First-principles data

DFT (PBEsol) gives MnCo<sub>3</sub>Fe<sub>4</sub> [P4/mmm, no. 123] a magnetic moment of 2.1 μB/atom. DFT-LDA predicts that NiPd [R-3m, no. 166] ((0001)-plane biaxial strain: +2%) has a magnetic moment of 0.5 μB/atom. DFT (PBE) predicts that rock salt NiO (remark: not the ground state) has a magnetic moment of 0.8 μB/atom. PBE+U predicts that Ni<sub>2</sub>CdS<sub>2</sub>O<sub>10</sub> [Fddd, no. 70] has a magnetic moment of 0.0 μB/atom.